Calculated properties

[harmonic transition-state theory on RPBE//rev-vdW-DF2] reaction MoH2Cp2* → MoHCp2* + H* on Mo(111) (remark: it probably has a faster way to split): log10(k1/s⁻¹), forward step, T = 200 °C = 11.9, log10(k1/s⁻¹), forward step, T = 300 °C = 12.1, log10(k1/s⁻¹), forward step, T = 400 °C = 12.3, common logarithm of the rate constant of the back reaction in s⁻¹ per site, at 300 °C and unit coverages = -2.6, log₁₀ of the surface reaction probability per collision from the gas phase at 300 °C = 0.0
[harmonic transition-state theory on rev-vdW-DF2] surface reaction AlH(CH3)2(a) → Al(CH3)2(a) + H(a) on the Al termination of θ-CuAl2(001) in the presence of preadsorbed Cu (21.9 atoms per nm²), surface cell area 1.46 nm² (remark: this method missed its lab check on clean surfaces' barriers; the surface itself rearranges; the layer rearranges into a lower form than its reference; it may split as it lands; the layer has a lower arrangement that the search missed; the barrier may be too high, as the path starts above the reactants' lowest state; counts from the reactant's rearranged layer; the layer is metastable): log10(k1/s⁻¹), forward step, T = 200 °C = 4.4, log10(k1/s⁻¹), forward step, T = 300 °C = 6.1, log10(k1/s⁻¹), forward step, T = 400 °C = 7.3
[harmonic transition-state theory on RPBE//rev-vdW-DF2] CH3C(O)NCH(ads) → CH3C(O)NC(ads) + H(ads) on the Rh(111) surface (remark: the saddle has no imaginary mode on a rigid slab): log10(k1/s⁻¹), forward step, T = 200 °C = 11.8, log10(k1/s⁻¹), forward step, T = 300 °C = 12.1, log10(k1/s⁻¹), forward step, T = 400 °C = 12.3, common logarithm of the rate constant of the back reaction in s⁻¹ per site, at 300 °C and unit coverages = 6.0
[harmonic transition-state theory on r2SCAN+rVV10//rev-vdW-DF2] the reaction CH3C(C)C(C)CH2* → CH3C(C)C(C)CH* + H* on Ru(10-11) (remark: the same calculation in rev-vdW-DF2 missed its lab check on barriers): log10(k1/s⁻¹), forward step, T = 200 °C = 7.3, log10(k1/s⁻¹), forward step, T = 300 °C = 8.4, log10(k1/s⁻¹), forward step, T = 400 °C = 9.1, common logarithm of the rate constant of the back reaction in s⁻¹ per site, at 300 °C and unit coverages = 6.5
[harmonic transition-state theory on optB88-vdW//rev-vdW-DF2] the reaction Me-amd* + H2O2* → HMe-amd* + OOH* on Ir(111), HMe-amd: N,N'-dimethylacetamidine, Me-amd: N,N'-dimethylacetamidinate (remark: the same calculation in rev-vdW-DF2 missed its lab check on barriers): log10 of the site-normalized forward rate constant in s⁻¹ at unit coverages, 200 °C = 9.9, log10 of the site-normalized forward rate constant in s⁻¹ at unit coverages, 300 °C = 10.2, log10 of the site-normalized forward rate constant in s⁻¹ at unit coverages, 400 °C = 10.5
[harmonic transition-state theory on optB88-vdW//rev-vdW-DF2] CH3CHCH(ads) → CH3CCH(ads) + H(ads) on the W(110) surface (remark: the same calculation in rev-vdW-DF2 missed its lab check on barriers; the saddle is mainly another motion than the bond's breaking): log10(k1/s⁻¹), forward step, T = 200 °C = 12.0, log10(k1/s⁻¹), forward step, T = 300 °C = 12.1, log10(k1/s⁻¹), forward step, T = 400 °C = 12.2, common logarithm of the rate constant of the back reaction in s⁻¹ per site, at 300 °C and unit coverages = 0.0
[harmonic transition-state theory on r2SCAN+rVV10//rev-vdW-DF2] the reaction MoOI2* → MoOI* + I* on Si-terminated Mo3Si(110) (remark: the same calculation in rev-vdW-DF2 missed its lab check on barriers): log10(k1/s⁻¹), forward step, T = 200 °C = 9.3, log10(k1/s⁻¹), forward step, T = 300 °C = 9.9, log10(k1/s⁻¹), forward step, T = 400 °C = 10.3, common logarithm of the rate constant of the back reaction in s⁻¹ per site, at 300 °C and unit coverages = 11.9
[harmonic transition-state theory on RPBE//rev-vdW-DF2] the reaction CH3CH* → CH2CH* + H* on Si-terminated TaSi2(10-12): log10(k1/s⁻¹), forward step, T = 200 °C = 5.2, log10(k1/s⁻¹), forward step, T = 300 °C = 6.5, log10(k1/s⁻¹), forward step, T = 400 °C = 7.4, common logarithm of the rate constant of the back reaction in s⁻¹ per site, at 300 °C and unit coverages = 7.4